Task: estimate the PBEsol result for silicon dioxide [#179] (+0.75% [0001] uniaxial strain).
Answer: energy relative to the unstrained structure 0.235 meV per atom and applied uniaxial stress (σ > 0 for tension) 0.653 GPa